Computed values

B at the Σ19 symmetric tilt grain boundary of bcc W with boundary plane (116) and tilt axis [1-10], most energetically favourable site, 1 impurity atom per 0.62 nm²; r2SCAN meta-GGA; shortest B-W distance from the solute 2.29 Å; QTAIM charge of the B solute -1.14 e; site volume of the B solute from Voronoi tessellation 11.8 Å^3